[hybrid DFT (HSE06)] ScSnO2 in R-3m, Mn substituting for Sn, 1 in 7 (remark: doubtful): substitution energy = -1.12 eV
[DFT (r2SCAN)] ordered Sn0.6Ge0.4 in R3m: volume = 30.1 Å³ per atom
[hybrid DFT (HSE06)] ordered CdSi0.5Ge0.5P0.5As1.5 in P1: energy of formation = -0.19 eV per atom
[WC] Mg3Y3PtCuZn in P3: density of states within about 0.4 eV of the Fermi level = 0.786 states/eV per atom
[PBEsol+U] SrAl4O7 in C2/c, Ni substituting for Al (site 1 of 2), 1 in 8: net spin moment of the cell = 3 μB, largest spin moment on one atom = 2.122 μB
[MACE-MPA-0 (machine-learned potential)] LaIrSb in P-62m, (10-10) surface, 6.5 Å film: surface energy = 0.91 J/m²
[DFT-PBEsol] UAl2 in Fd-3m, Sr substituting for U, 1 in 8: lattice constant a = 7.689 Å, mean distance from the doped site to its 16 nearest neighbours = 3.279 Å, change in volume per atom = 2.975 %
[OFR2] WPt2Al4 in C2/m: volume = 15.5 Å³ per atom
[hybrid DFT (HSE06)] MgLaCoAl2 in P4/mmm, neutral Al-on-La antisite, 30-atom cell: density of states within about 0.4 eV of the Fermi level = 0.400 states/eV per atom
[DFT-PBEsol] Ti4MoC5 in R-3m: energy of formation = -0.77 eV per atom
[DFT (LDA)] BaNi4O8 in R-3m: density of states within about 0.4 eV of the Fermi level = 0.722 states/eV per atom, spin polarisation near the Fermi level = 42.14 %, largest spin moment on one atom = 0.654 μB
[DFT-PBEsol] NdRuAsO in P4/nmm, (100) surface, 4.0 Å film: density of states within about 0.2 eV of the Fermi level = 1.514 states/eV per atom, spin polarisation near the Fermi level = 76.58 %, largest spin moment on one atom = 2.868 μB